Calculated properties

When the point defect Al_Sn (site 3 of 5) in ordered Sn0.875Ge0.125O (No. 99) (substituted fraction x = 1/14) is calculated with HSE06 (remark: doubtful: it includes the strain energy of another functional's geometry), the energy of substitution is -1.30 eV. We ran PBEsol on the neutral point defect Sn_W in W2Sn2S7Se (No. 8) (36 atoms per supercell) and found that its density of states within about 0.4 eV of the Fermi energy is 0.281 states/eV per atom. We ran HSE06 on ScTiIr(010) surface (No. 62) (d_slab = 8.6 Å) (remark: doubtful: it includes the strain energy of another functional's geometry) and found that its surface energy σ is 1.94 J/m2. We ran r2SCAN+SOC on the (11-20) surface of Au2SnBi (P-6m2) (6.7 Å film) (remark: doubtful: it includes the strain energy of another functional's geometry) and found that its surface energy σ is 0.57 J/m2.